Computed values

Q: What does HSE06-D3(BJ)//r²SCAN+rVV10 give for the reaction O-H* + NiCp2 → O-Ni(C5H5)* + CpH (NiCp2 = bis(cyclopentadienyl)nickel) on methylated amorphous SiO2 (a model of SiOCH), with 2.8 Si-CH3 and 1.4 OH per nm² (1.45 nm² cell) (remark: not checked against measurements; one patch of a glass that a learned potential made; the slab may have a lower form)?
A: The reaction energy (from the separated reactants to the adsorbed products) is -0.30 eV, the reaction energy (from the separated reactants to the separated products) is 0.28 eV, the reaction energy (from the separated reactants to the separated products, with the surface annealed) is 0.14 eV and the desorption energy of the gaseous product is 0.58 eV.

Q: What does rev-vdW-DF2//r²SCAN+rVV10 give for the reaction Mo(CO)6 → Mo(CO)5* + CO* at a full inhibitor layer of acetic acid (bound by AcOH → C2H3O* + O* + ½ H2; 3.9 per nm²), less one molecule per cell, on pristine Mo(110) (1.54 nm² cell) (remark: not checked against measurements)?
A: The reaction energy (from the separated reactants to the adsorbed products) is -1.48 eV.

Task: estimate the rev-vdW-DF2//r²SCAN+rVV10 result for the reaction N-H* + MoOCl4 → N-MoOCl3* + HCl on Si(100)-(2×1):NH<sub>2</sub>,H (one pair per dimer, NH<sub>2</sub> confined to one side of the dimer row) (1.18 nm² cell) (remark: not checked against measurements).
Answer: reaction energy (from the separated reactants to the separated products) -0.36 eV

Task: estimate the optB88-vdW//r²SCAN+rVV10 result for the reaction Ru(PhEt)(Et-chd) → Ru(PhEt)* + Et-chd (Ru(PhEt)(Et-chd) = (1-ethyl-1,4-cyclohexadiene)(ethylbenzene)ruthenium) on wurtzite CoO(0001) with 5.7 bridging OH per nm² (a model of cobalt's native oxide) (1.40 nm² cell) (remark: not checked against measurements; this method nearly closes the oxide's gap).
Answer: reaction energy (from the separated reactants to the adsorbed products) -1.25 eV, reaction energy (from the separated reactants to the separated products) -0.38 eV, reaction energy (from the separated reactants to the separated products, with the surface annealed) -0.30 eV and desorption energy of the gaseous product 0.87 eV

Q: What does RPBE//r²SCAN+rVV10 give for the reaction Mn(iPr-amd)2 → Mn(iPr-amd)* + iPr-amd* (Mn(iPr-amd)2 = bis(N,N'-diisopropylacetamidinato)manganese) on pristine Cu(111) (1.48 nm² cell) (remark: not checked against measurements)?
A: The reaction energy (from the separated reactants to the adsorbed products) is 1.14 eV.

Task: estimate the rev-vdW-DF2//r²SCAN+rVV10 result for the reaction Mo(PhEt)* + H2 → Mo(H2)* + PhEt on amorphous WO3 with 4.1 OH per nm² (a model of tungsten's native oxide), carrying the product of Mo(PhEt)2 → Mo(PhEt)* + PhEt (1.46 nm² cell) (remark: not checked against measurements; one patch of a glass that a learned potential made; the precursor's own reaction is doubtful).
Answer: reaction energy (from the separated reactants to the separated products) 1.13 eV and reaction energy (from the separated reactants to the separated products, with the surface annealed) 0.69 eV

Q: What does HSE06-D3(BJ)//r²SCAN+rVV10 give for the reaction MoOCl4 → MoOCl3* + Cl* on aminated m-HfO<sub>2</sub>(001) (3.8 μ-NH<sub>2</sub> and 3.8 μ-OH per nm²) (1.06 nm² cell) (remark: not checked against measurements; the slab has a lower form)?
A: The reaction energy (from the separated reactants to the adsorbed products) is -1.89 eV.

Q: What does optB88-vdW//r²SCAN+rVV10 give for the reaction Zr(NMe2)4 → Zr(NMe2)4* (between the inhibitors; Zr(NMe2)4 = tetrakis(dimethylamido)zirconium) at a full inhibitor layer of butanethiol (bound by BuSH + OH* → C4H9S* + H2O; 3.0 per nm²), less one molecule per cell, on hydroxylated monoclinic ZrO<sub>2</sub>(-111) facet bearing 4.5 bridging OH groups per square nanometer (1.33 nm² cell) (remark: not checked against measurements)?
A: The reaction energy (from the separated reactants to the adsorbed products) is -1.91 eV.

Task: estimate the r²SCAN+rVV10 result for the reaction Ru(dmbd)(CO)2* + H2 → Ru(dmbd)(CO)2(H2) (which leaves the surface) on amorphous MoO3 with 4.1 OH per nm² (a model of molybdenum's native oxide), carrying the product of Ru(dmbd)(CO)3 → Ru(dmbd)(CO)2* + CO (1.46 nm² cell) (remark: not checked against measurements; one patch of a glass that a learned potential made; the precursor's own reaction is doubtful).
Answer: reaction energy (from the separated reactants to the separated products) 1.28 eV

Q: What does HSE06-D3(BJ)//r²SCAN+rVV10 give for the reaction MoO2Cl2 → MoOCl2(H)* + O* (in which the surface's Si-Ge bond parts, with what it took from the surface in brackets) at a full inhibitor layer of (dimethylamino)trimethylsilane (bound by SiMe3(NMe2) + H* → SiC3H9* + C2H7N; 3.3 per nm²) on Si<sub>0.5</sub>Ge<sub>0.5</sub>(100) with Si–Ge dimers each carrying OH on the Si and H on the Ge, the OH alternating sides along the row (1.22 nm² cell) (remark: not checked against measurements; one random arrangement of the alloy; other bonds change too)?
A: The reaction energy (from the separated reactants to the adsorbed products) is -0.16 eV.

Task: estimate the rev-vdW-DF2//r²SCAN+rVV10 result for the reaction N-H* + Y(MeCp)3 → N-Y(MeCp)2* + MeCpH (Y(MeCp)3 = tris(methylcyclopentadienyl)yttrium) on amorphous Si3N4 with 4.3 NH2 and 4.3 NH per nm² (1.16 nm² cell) (remark: not checked against measurements; its edge-sharing tetrahedra may be unusually reactive; one patch of a glass that a learned potential made; the reference surface relaxed to a lower form; the slab has a lower form).
Answer: reaction energy (from the separated reactants to the adsorbed products) -0.70 eV, reaction energy (from the separated reactants to the separated products) 0.07 eV, reaction energy (from the separated reactants to the separated products, with the surface annealed) -0.02 eV and desorption energy of the gaseous product 0.77 eV

Q: What does optB88-vdW//r²SCAN+rVV10 give for the reaction Hf(NMe2)4 → C8H23HfN4* + H* (by C-H scission; Hf(NMe2)4 = tetrakis(dimethylamido)hafnium) at a full inhibitor layer of diethyl disulfide (bound by Et2S2 → 2 C2H5S*; 2.7 per nm²), less one molecule per cell, on pristine W(110) (1.48 nm² cell) (remark: not checked against measurements)?
A: The reaction energy (from the separated reactants to the adsorbed products) is -1.37 eV.

Q: What does rev-vdW-DF2//r²SCAN+rVV10 give for the reaction WCl5 → WCl4* + Cl* at a full inhibitor layer of bis(dimethylamino)dimethylsilane (bound by SiMe2(NMe2)2 → SiC4H12N* + C2H6N*; 1.1 per nm²) on bare TiN(100) (1.78 nm² cell) (remark: not checked against measurements; its electronic state is in doubt)?
A: The reaction energy (from the separated reactants to the adsorbed products) is -1.78 eV.

Task: estimate the RPBE//r²SCAN+rVV10 result for the reaction Ru(EtCp)2 → Ru(EtCp)* + EtCp* (Ru(EtCp)2 = bis(ethylcyclopentadienyl)ruthenium) on bare NiSi(010), in the setting Pnma, whose b is the shortest axis (1.13 nm² cell) (remark: not checked against measurements; the slab has a lower form).
Answer: reaction energy (from the separated reactants to the adsorbed products) -0.54 eV

Task: estimate the rev-vdW-DF2//r²SCAN+rVV10 result for the reaction O-H* + RuO4 → O-RuO3(OH)* on (3 OH + 1 H<sub>2</sub>O) per 4 top Ga atoms on GaN(0001) (1.05 nm² cell) (remark: not checked against measurements; other bonds change too; the polar slab has an unscreened field; the slab has a lower form).
Answer: reaction energy (from the separated reactants to the adsorbed products, with the surface annealed) 0.44 eV

Q: What does rev-vdW-DF2//r²SCAN+rVV10 give for the reaction O-H* + MoOCl4 → O-MoCl4(OH)* on hydroxylated rutile SnO2(110), with 4.7 terminal OH and 4.7 bridging OH per nm² (1.29 nm² cell) (remark: not checked against measurements; other bonds change too; sensitive to the slab's thickness)?
A: The reaction energy (from the separated reactants to the adsorbed products) is -0.22 eV.

Task: estimate the rev-vdW-DF2//r²SCAN+rVV10 result for the reaction Mo(C6H6)* + H2 → Mo(H2)* + C6H6 (with the co-reactant's H-H bond parted) on AlN(0001), with NH2 on three in four of the top Al atoms and NH3 on the rest, carrying the product of Mo(C6H6)2 → Mo(C6H6)* + C6H6 (1.00 nm² cell) (remark: not checked against measurements; its electronic state is in doubt; the polar slab has an unscreened field; the precursor's own reaction is doubtful).
Answer: reaction energy (from the separated reactants to the separated products) 2.11 eV

Task: estimate the RPBE//r²SCAN+rVV10 result for the reaction C8H20NSi* → CH2* + C7H18NSi* at a full inhibitor layer of (tert-butyl)(dimethylamino)dimethylsilane (bound by SiMe2(tBu)(NMe2) → SiC8H20N* + ½ H2; 1.9 per nm²) on pristine Ru(0001) (1.57 nm² cell) (remark: r2SCAN+rVV10 missed its lab check on layers' densities and losses; other bonds change too; the products may lie far above their lowest places).
Answer: reaction energy (to the adsorbed products) 0.59 eV

Task: estimate the optB88-vdW//r²SCAN+rVV10 result for the reaction Hf(OiPr)4 → C12H27HfO4* + H* (by C-H scission; Hf(OiPr)4 = tetraisopropoxohafnium) on pristine Pt(111) (1.67 nm² cell) (remark: not checked against measurements; its electronic state is in doubt).
Answer: reaction energy (from the separated reactants to the adsorbed products, with the surface annealed) -2.67 eV

Q: What does optB88-vdW//r²SCAN+rVV10 give for the reaction Hf(OtBu)4 → Hf(OtBu)3* + OtBu* (Hf(OtBu)4 = tetrakis(tert-butoxo)hafnium) on a-Al<sub>2</sub>O<sub>3</sub> with 7.2 F/nm² (2.22 nm² cell) (remark: not checked against measurements; one patch of a glass that a learned potential made; the slab has a lower form)?
A: The reaction energy (from the separated reactants to the adsorbed products) is -4.07 eV.

Q: What does RPBE//r²SCAN+rVV10 give for the reaction O-H* + HfCp(OMe)3 → O-Hf(OMe)3* + CpH (HfCp(OMe)3 = (cyclopentadienyl)trimethoxohafnium) on amorphous RuO<sub>2</sub> film on Ru(0001) bearing 3.8 OH/nm² (model of the native oxide on Ru) (1.57 nm² cell) (remark: not checked against measurements; its electronic state is in doubt; one patch of a glass that a learned potential made)?
A: The reaction energy (from the separated reactants to the adsorbed products) is 1.45 eV and the reaction energy (from the separated reactants to the separated products, with the surface annealed) is 0.74 eV.

Task: estimate the RPBE//r²SCAN+rVV10 result for the reaction hexyne → C6H9* + H* (by C-H scission, with the H going to the surface's N; hexyne = 3-hexyne) on bare cubic TaN(100), distorted (1.54 nm² cell) (remark: not checked against measurements; a structure isn't fully relaxed; its electronic state is in doubt; other bonds change too; the ideal slab's distortion is peculiar to this cell).
Answer: reaction energy (from the separated reactants to the adsorbed products) -0.56 eV